First-principles data

With r2SCAN+rVV10, we obtain for the HfGeO4(001)/Pb(111) interface an interface spacing of 3.00 Å.

Calculations on C2/m MgV2O6(001) on P3221 SiO2(10-10), fit 3 with r2SCAN+rVV10 with HSE06 band edges yield a valence band offset ΔE_v (positive if lower in the substrate) of 0.599 eV and a conduction band offset ΔE_c (positive if lower in the substrate) of -3.28 eV.

With r2SCAN+rVV10, we obtain for Im-3m Nb(110) on P213 RuSi(110) (remark: this method failed a lab check: work of separation) a separation work of 4.67 J/m2.

Calculations on Al(110)/rhombohedral LaAlO3(10-14) with r2SCAN+rVV10 (remark: this method failed a lab check: work of separation) yield a separation work of 1.73 J/m2.

With r2SCAN+rVV10 with HSE06 band edges, we obtain for 4H SiC(10-10) on R-3m KLaTe2(10-14) a valence band offset ΔE_v (positive if lower in the substrate) of -0.806 eV and a conduction band offset ΔE_c (positive if lower in the substrate) of 0.377 eV.

Calculations on PbI2 on BiOBr with r2SCAN+rVV10 with HSE06 band edges (remark: this method failed a lab check: barrier for holes) yield a valence band offset ΔE_v (positive if lower in the top layer) of -1.14 eV.

With HSE06 with spin–orbit coupling, we obtain for a GaAsSb (Sb fraction 0.4375)/InGaAs (In fraction 0.1875) heterostructure, strained to GaAs (110) a conduction band offset ΔE_c (positive if lower in the first layer) of -0.190 eV, a valence band offset ΔE_v (positive if lower in the second layer) of 0.494 eV, a theoretical E_g(first layer) of 0.752 eV and a theoretical E_g(second layer) of 1.06 eV.

Calculations on the hexagonal BN(0001)/AlGaN2(010) [wurtzite (10-10)] heterointerface with r2SCAN+rVV10 with HSE06 band edges yield a valence band offset ΔE_v (positive if lower in the substrate) of 0.346 eV and a conduction band offset ΔE_c (positive if lower in the substrate) of 1.47 eV.